First-principles data

Task: estimate the HSE06 on r2SCAN geometries result for an O atom (bonded to 1 In, 1 Ga and 1 Zn; 3.79 Å from the defect) at an O vacancy (charge 0; the missing O was bonded to 2 In and 1 Ga; nearest metals Ga at 1.7 Å, In at 1.9 Å, In at 2.7 Å, In at 3.5 Å and In at 3.6 Å) in amorphous InGaZnO4 (a-InGaZnO4) (remark: such values missed their lab check; a learned potential made the glass).
Answer: ¹⁷O quadrupole coupling C_Q (eQV_zz/h) 5.09 MHz